Computed values

PBEsol gives anatase TiO2 with 2 Sc for Ti and 1 O vacancy in 12 formula units (lowest arrangement found, stress-free, space group P1, the ideal anatase cell's axes a ≤ b) (remark: not checked against measurements; the cell is polar, so this may be a frozen ferroelectric's response; includes local shifts around the defects) an ionic polarization from formal charges of 4.3 μC/cm².
LDA gives CaTiO3 (perovskite, 8 f.u. cell, 3 Hf in place of Ti) (one SQS supercell relaxed to zero stress, P1 symmetry, pseudocubic a ≤ b ≤ c) (remark: not checked against measurements; the cell is polar, so this may be a frozen ferroelectric's response; includes local shifts around the defects) an ionic polarization from formal charges of 4.7 μC/cm².
PBEsol gives SrTiO3 (perovskite, 4 f.u. cell, 1 Hf in place of Ti) (P2 film in (001) orientation, strained +3% along both in-plane directions, a ≤ b in the pseudocubic basis) (remark: not checked against measurements; for one orientation of the dopants; the cell is polar, so this may be a frozen ferroelectric's response; its symmetry isn't settled; omits the quantum motion that keeps real SrTiO3 non-polar; includes local shifts around the defects) an ionic polarization from formal charges of 27.2 μC/cm².
r2SCAN+rVV10 gives perovskite SrTiO3 with 2 interstitial H and 1 Sr vacancy in 4 formula units (lowest arrangement found, stress-free, space group Cm, pseudocubic axes a ≤ b ≤ c) (remark: not checked against measurements; the cell is polar, so this may be a frozen ferroelectric's response; omits the quantum motion that keeps real SrTiO3 non-polar; includes local shifts around the defects) an ionic polarization from formal charges of 21.8 μC/cm².